r²SCAN run on costibite cobalt sulfoantimonide in Pmn21, orthorhombic (remark: doubtful: it includes the strain energy of another functional's geometry) finished: ΔE_f = -0.38 eV per atom
PBE run on Cr1 Nb1 P1 in Pnma, orthorhombic finished: electronic DOS in a window of about ±0.4 eV centered on the Fermi energy = 0.786 states/eV per atom, spin polarisation near the Fermi level = 17.87 %, maximum site-projected spin moment = 1.237 μ_B